ωB97X-D3(BJ) predicts that gaseous Co(CO)2(NO)(NCMe)⁻ (doublet, anion of: (acetonitrile)dicarbonyl(nitrosyl)cobalt) (remark: the ion is at best metastable) has a Hirshfeld spin population on the nitrosyl ligand of 1.46 and a Hirshfeld spin population on the acetonitrile ligand of 0.03.